According to r2SCAN+rVV10, R3̄m BaTiF₆(011̄2)/I4̄2d SiO₂(100) has a shortest distance across of 1.64 Å. At the r2SCAN+rVV10 with HSE06 band edges level, P-4m2 AlGaAs2(100) [zincblende (110)] on I4/mmm Ba2PbO4(001) shows a valence offset (film less substrate) of 1.52 eV and a conduction offset (film less substrate) of 0.86 eV. According to r2SCAN, a-HfO₂ with a crystalline Mo₃Mg metal gate (remark: a learned potential made the glass) has a work function of the parted electrode of 4.300 eV and a unrelaxed work of separation of 2.455 J/m². According to r2SCAN+rVV10, P41212 SiO2(101) on graphene (remark: this method missed its lab check) has a static permittivity of the film's bulk crystal along the normal of 4.01 and an electronic permittivity of the film's bulk crystal along the normal of 2.25. At the r2SCAN level, NiSi2 on AlGaAs2(001) shows an interface energy of 0.41 J/m². At the r2SCAN level, the PtSi/ZnS(001) interface shows an interface energy of 1.03 J/m². According to r2SCAN+rVV10, Pm3̄m ThRh₃(100)/P4₂/mnm GeO₂(100) (remark: this method failed a lab check: work of separation) has a work of separation of 1.86 J/m². At the r2SCAN+rVV10 with HSE06 band edges level, the Bi(011̄2)–single-layer HfS₂ interface (remark: this method failed a lab check: a barrier's change between two contacts, against spectra) shows an electron barrier of 0.264 eV and a hole barrier of 1.789 eV. According to r2SCAN+rVV10 with HSE06 band edges, a Pca2₁ ZrO₂(100)/P4/nmm BaHCl(001) stack has a valence offset (film less substrate) of -1.67 eV and a conduction offset (film less substrate) of -0.60 eV. According to r2SCAN, the Ag₃In/diamond(111) interface has an interface energy of 3.80 J/m². According to r2SCAN with HSE06 band edges, the Be₅Au/c-BN(001) interface (remark: this method failed its lab check) has an electron barrier of 2.07 eV and a hole barrier of 3.72 eV. According to r2SCAN+rVV10, P3̄m1 Ge₂Sb₂Te₅(0001)/F4̄3m CdS(111)A has a work of separation of 0.38 J/m², a shortest distance across of 3.18 Å and an interface dipole of -0.44 eV. According to r2SCAN with hybrid band edges, amorphous Sc0.6Nd0.4O1.5 on 4H-SiC (remark: a learned potential made the glass; 4f levels left out) has a hole barrier of 2.329 eV. According to r2SCAN+rVV10 with HSE06 band edges, P4₂/mnm V₈N(100) on Ia3̄ Gd₂O₃(110) (remark: this method failed a lab check: a barrier's change between two metals on one substrate; 4f levels left out) has an electron barrier of 1.09 eV and a hole barrier of 4.30 eV. At the r2SCAN+rVV10 with HSE06 band edges level, C2/m TiO(001) on P4₂/mnm SnO₂(100) (remark: this method failed a lab check: a barrier's change between two metals on one substrate) shows an electron barrier of -0.67 eV and a hole barrier of 3.52 eV. At the r2SCAN+rVV10 with HSE06 band edges level, P6₃/mmc AuSn(101̄0) on Pmc2₁ AlInN₂(010) [wurtzite (10-10)] (remark: this method failed a lab check: a barrier's change between two metals on one substrate) shows an electron barrier of 0.65 eV and a hole barrier of 1.86 eV.